Calculated properties

- Hf0.25Zr0.75SiO4 (space group I4_1/amd, tetragonal), random solid solution: HSE06 separation between the VBM and the conduction-band edge close to wave vector (0.53, 0.43, 0.47) 6.56 eV, Eg to the CB edge at the BZ-boundary k-point (0.5, 0.5, 0) 6.57 eV, separation between the VBM and the conduction-band edge close to wave vector (0, 0, 0.16) 6.85 eV
- WSSe (space group P6_3/mmc, hexagonal), random solid solution: HSE06 band gap from the valence band maximum to the conduction band edge at K 1.72 eV